AuAsTe4 (C2/m) by r²SCAN+rVV10 → elastic anisotropy index Aᵁ 2.2
junction between GaSb0.9375As0.0625 and AlSb0.75P0.25, coherently strained to (001)-oriented GaSb by HSE06+SOC (remark: the electron barrier from the first layer into the second and hole barrier from the first layer into the second missed their lab checks) → conduction band offset of AlSb0.75P0.25 with respect to GaSb0.9375As0.0625 0.251 eV
Ga1 Mn2 Zn1 (Pmmn, No. 59) by r2SCAN → unscreened plasma frequency 3.28 eV, v_F,rms 3.23 ×10⁵ m/s, product of resistivity and mean free path 17.4 ×10⁻¹⁶ Ω m², smallest principal plasma frequency 2.64 eV, largest principal plasma frequency 4.25 eV, ρ × λ (best axis) 10.8 ×10⁻¹⁶ Ω m²
Au1 In2 La2 (C2/m, No. 12), 197Au Mössbauer parameters by r2SCAN → gold quadrupole splitting Δ 1.84 mm/s, EFG tensor eigenvalue V_zz for Au 17.2 ×10²¹ V/m², (V_xx − V_yy)/V_zz at the Au site 0.23
Ba3 Ga2 Pt1 (C2/c, No. 15) by r2SCAN → EFG tensor eigenvalue V_zz for Pt -39.8 ×10²¹ V/m², (V_xx − V_yy)/V_zz at the Pt site 0.28
P-43m Cu3TaS4(110) on Pbcn CaNb2O6(010) by r²SCAN+rVV10 → W_sep 0.63 J m⁻², interfacial dipole shift 2.39 eV
Mg1 O10 P2 Ti2 (P21/c, No. 14), Nb substituting for Ti (Nb_Ti), growth conditions giving the lowest defect formation energy by r²SCAN with HSE06 band edges (remark: further charges may be stable) → formation energy (E_F = E_g/2) -0.98 eV
CsPoF6 (R-3m) by r2SCAN → hole effective mass in the ab plane 31 m0
Pnma LaYO3(001)/P6322 SrTa4O11(10-12) by r²SCAN+rVV10 with HSE06 band edges → valence band offset of LaYO3 with respect to SrTa4O11 0.06 eV, conduction band offset of LaYO3 with respect to SrTa4O11 1.45 eV
P-4m2 InGaAs2(100) [zincblende (110)] on I-42d SiO2(100) by r²SCAN+rVV10 → W_sep 0.48 J m⁻², interfacial dipole shift -0.38 eV
LaNiAuGa2 (P4/nmm) by r2SCAN → EFG tensor eigenvalue V_zz for Au -4.64 ×10²¹ V/m², (V_xx − V_yy)/V_zz at the Au site 0.00, absolute value of the nuclear quadrupole coupling constant of gold 61.3 MHz, highest-frequency Au NQR line 30.7 MHz
Ag2IrO4 (C2/m) by r2SCAN → Ir-projected spin moment magnitude from a calculation with spin-orbit coupling 0.20 μ_B
Au1 P2 Sc6 Se3 (C2/m, No. 12) by r2SCAN → EFG tensor eigenvalue V_zz for Au 13.5 ×10²¹ V/m², (V_xx − V_yy)/V_zz at the Au site 0.84, absolute value of the nuclear quadrupole coupling constant of gold 179 MHz, highest-frequency Au NQR line 99.5 MHz
S2 Sb2 Se1 (Pnma, No. 62), vacant Se site (Vac_Se) by DD-RSH-CAM (remark: further charges may be stable; By its imaginary polar vibration the perfect crystal would distort at 0 K, and these numbers are for the undistorted form) → transition level (2+/0) above E_v 0.28 eV, transition level (2+/0) below E_c 0.32 eV
Hf6FeSi2 (P-62m) by r2SCAN → magnon stiffness constant D 388 meV Å², micromagnetic exchange stiffness 2.2 pJ/m
amorphous Si4O5N2, Cl on N's site, mean over sites by HSE06 (remark: this method failed its lab check in oxides; a learned potential made the glass; HSE06 spreads holes too much in silica; only 1 of 6 sites gave a value) → effective U for charge state +1 -0.37 eV, effective U for charge state 0 2.86 eV
Ca1 Mg3 N4 Si1 (I41/a, No. 88), Ca antisite on the Mg site (Ca_Mg), 16f position, fractional coordinates 0.01, 0.38, 0.32, synthesis conditions most favouring the defect by r²SCAN with HSE06 band edges → formation energy (E_F = E_g/2) 0.64 eV
K3ScOs2O9 (P-3m1), 189Os Mössbauer spectrum by r2SCAN → signed quadrupole coupling constant (QCC) of Os -0.87 mm/s
Ba2AuZn4Al3 (P-4m2), 197Au Mössbauer spectrum by r2SCAN → gold quadrupole splitting Δ 3.10 mm/s, EFG tensor eigenvalue V_zz for Au 29.2 ×10²¹ V/m², (V_xx − V_yy)/V_zz at the Au site 0.00
Ca1 Ge1 S2 (Pmc21, No. 26) by r2SCAN → Ca rms displacement from equilibrium along a, ⟨u_a²⟩^(1/2), at 298 K 0.092 Å, square root of the b-axis mean-square displacement of Ca at 298 K 0.098 Å, rms vibrational amplitude of calcium in the c direction at 298 K 0.128 Å, Ge rms displacement from equilibrium along a, ⟨u_a²⟩^(1/2), at 298 K 0.108 Å, square root of the b-axis mean-square displacement of Ge at 298 K 0.109 Å, rms vibrational amplitude of germanium in the c direction at 298 K 0.090 Å
Rb2 Se5 V1 (C2, No. 5) by r²SCAN+rVV10 shifted to the HSE06 gap → α_dir(589 nm) 21 per μm
Ba2Zn3Si4 (C2/m) by r2SCAN → C44 27.0 GPa, C25 5.4 GPa
Pt1 Rh2 Sn2 (Cmc21, No. 36) by r2SCAN → EFG tensor eigenvalue V_zz for Pt -11.6 ×10²¹ V/m², (V_xx − V_yy)/V_zz at the Pt site 0.39
zinc-blende GeSi (F-43m, No. 216), interstitial Mn (Mn_i) by DD-RSH-CAM (remark: further charges may be stable) → zero-phonon energy for hole capture at a centre of charge +1 0.77 eV, Franck–Condon shift for hole capture at charge +1 0.11 eV, peak emission energy E_em for hole capture at charge +1 (if radiative) 0.66 eV, full width at half maximum of the emission band at room temperature for hole capture at charge +1 0.17 eV